Computed values

| Formula | Case | Functional | Remark | Excess stress per face along the cell's 5.06 Å edge (positive if tensile) [N/m] | Excess stress per face perpendicular to the cell's 5.06 Å edge (positive if tensile) [N/m] | Magnitude of the shear excess stress per face along the cell's 5.06 Å edge [N/m] |
|---|---|---|---|---|---|---|
| isolated slab with 7 metal-atom layers built from bulk P42/nmc Hf<sub>0.5</sub>Zr<sub>0.5</sub>O<sub>2</sub> in the (110) orientation | pristine surface, alternating planes of hafnium and zirconium, indexed using lattice parameters 3.6, 3.6 and 5.2 Å | r2SCAN+rVV10 | not checked against measurements; the film left that phase as it relaxed, and what it became depends on the search | 0.23 | 3.46 | 0.62 |
| a free-standing (001) film of 4 cation layers cut from polar orthorhombic (Pca21) ZrO2 | polar axis c, with 2 H2O taken up on each face per 27 Å² cell, faces named by its polarization as cut | r2SCAN+rVV10 | not checked against measurements; the film left that phase as it relaxed, and what it became depends on the search | -3.19 | -3.84 | 0.02 |